Simulation summary

Calculations on Ti2GaSnC (titanium gallium tin carbide) [No. 160] (compare: mixture) with RPBE yield a RPBE band gap of 0.00 eV.
Calculations on RaZn7Sc16O32 (radium zinc scandium oxide) [No. 215] (compare: mixture) with RPBE yield a RPBE band gap of 3.27 eV.
Calculations on anatase-type zirconia [No. 141] (compare: structure) with RPBE yield a RPBE band gap of 3.89 eV. Experimentally, ZrO2 (phase not stated) has a band gap of 5.8 eV (indirect).
With RPBE, we obtain for CaTaN2 [Fd-3m] (compare: mixture) a RPBE band gap of 0.00 eV.
Calculations on Mo20FeSi42 (molybdenum iron silicide) [No. 3] (compare: mixture) with RPBE yield a RPBE band gap of 0.00 eV.